Co (Fm-3m), defect pair of manganese and off-center fluorine, each replacing one cobalt atom,, 108-site cell, d_pair = 2.05 Å, site-to-site distance 2.48 Å, 2 host neighbors in common, CN(F–Co) = 2
functional: r2SCAN
magnetic moment of Mn: 3.58 μB
magnetic moment of F: 0.07 μB

Ta2AlC (P6_3/mmc), migration of the Mn interstitial
functional: optB86b-vdW on r2SCAN geometries
magnetic moment of Mn (at the transition state): 2.15 μB